Simulation summary

| compound | system | theory | remark | result |
|---|---|---|---|---|
| gaseous Hf(nBu)Cl3 | - | PBE0-D3(BJ) | - | Hf-C bond length (central atom to ligand) 2.161 Å; Hf-Cl bond length (central atom to ligand) 2.317 Å; intrinsic atomic orbital charge on the central Hf 1.29 e; net atomic charge of the central hafnium atom by Bader partitioning 2.36 e |
| the transition state of the gas-phase reaction Hf(CH3O)(MeCp)2(CH3) + SiH(NH2)3 → HfH(CH3O)(MeCp)2 + Si(CH3)(NH2)3 | singlet path; second reactant: a molecular model of a hydride on nitride; surface modeled: silicon nitride | ωB97X-D3(BJ) | - | r_Hf–C (breaking bond) 2.75 Å; Hf-C Mayer bond order (breaking bond) 0.21; r_Si–H (breaking bond) 1.63 Å; Si-H Mayer bond order (breaking bond) 0.44; r(Hf–H) for the bond being formed 1.89 Å; Hf–H Mayer bond order (forming bond) 0.46 |
| transition state of the gas-phase reaction Hf(CH3)2Cp2 + HOSiH2OSiH2OH → Hf(OSiH2OSiH2OH)(CH3)2Cp + CpH | singlet path; second reactant: a molecular model of a pair of neighbouring silanols; surface modeled: silica | ωB97X-D3(BJ) | another of the model's groups binds in the highest saddle, which may lie too low | r_Hf–C (breaking bond) 3.36 Å; Hf-C Mayer bond order (breaking bond) 0.26; r_H–O (breaking bond) 1.18 Å; H-O Mayer bond order (breaking bond) 0.40; r(Hf–O) for the bond being formed 2.18 Å; Hf–O Mayer bond order (forming bond) 0.52 |
| gas-phase reaction HfCpCl3 + cyclo[OSiH2OSiH2] → Hf(OSiH2OSiH2(cyclo[CHCHCHCHCH]))Cl3 | second reactant: a molecular model of a siloxane ring of two Si; surface modeled: silica | ωB97X-D3(BJ) | - | distance in the product between the formerly bonded Hf and C atoms 3.34 Å; MBO(Hf···C) for the cleaved bond in the product 0.21; length of the newly formed Hf–O bond in the product 1.91 Å; Mayer bond order between the newly bonded Hf and O atoms in the product 1.06; length of the newly formed Si–C bond in the product 1.89 Å; Mayer bond order between the newly bonded Si and C atoms in the product 0.94 |